1. BaIr (P63/mmc), 193Ir Mössbauer spectrum: r2SCAN meta-GGA quadrupole splitting (Ir) 2.01 mm/s, field gradient Vzz (Ir) 13.1 ×10²¹ V/m², field gradient's asymmetry (Ir) 0.00
2. Ag2HgSCl2 (Cmc21): r2SCAN+rVV10 field gradient Vzz (Hg) -61.2 ×10²¹ V/m², field gradient's asymmetry (Hg) 0.18, quadrupole coupling size (Hg) 573 MHz, highest NQR line (Hg) 288 MHz
3. Ba-Sr-In compound Ba2SrIn3 (Cmmm): r2SCAN meta-GGA elastic constant (C66) 7.6 GPa
4. NaAg5F8 (sodium silver fluoride) (C2): r2SCAN shifted to the HSE06 gap direct absorption at 589 nm 43 per μm
5. Ba2OSe (Pmn21), Cl(O), in the growth that favours it most: r2SCAN+rVV10 with HSE06 band edges (remark: further charges may be stable) formation energy with Fermi level in mid gap -0.70 eV
6. ScZr2NiAu2Al3 (Amm2), Au-197 Mossbauer data: r2SCAN meta-GGA quadrupole splitting (Au) 1.33 mm/s, field gradient Vzz (Au) 11.2 ×10²¹ V/m², field gradient's asymmetry (Au) 0.84
7. Ca-La-Ir-Ga compound CaLaIr2Ga (Imm2): r2SCAN meta-GGA field gradient Vzz (Ir) -38.2 ×10²¹ V/m², field gradient's asymmetry (Ir) 0.66, quadrupole coupling size (Ir) 753 MHz, highest NQR line (Ir) 403 MHz
8. La-Fe-Pb compound La5FePb3 (P63/mcm): r2SCAN meta-GGA Curie temperature 522 K, mean field temperature 696 K, Curie Weiss temperature 696 K, magnon bandwidth 242 meV